We ran r2SCAN on HSE06 geometries on a Hg(C) center in cubic diamond (carbon) (spin-3/2 center with charge +1 and near-Td symmetry) and found that its total spin-up minus spin-down population of the C atoms is 2.64 electrons and its total spin-up minus spin-down population of the Hg atoms is 0.36 electrons.

When the reaction N(surface) + 3 HF(g) → 3 F(surface) + NH3(g) on GaN(0001), with three F for every four top Ga atoms, after replacing 1.9 N per nm² by 3 F each (1.05 nm² cell) is calculated with RPBE//r2SCAN+rVV10 (remark: not checked against measurements; the polar slab has an unscreened field), the mean energy change of the reaction on going from zero to this coverage is -1.51 eV and the mean energy change of the reaction on going from 1.0 nm⁻² to this coverage is -1.21 eV.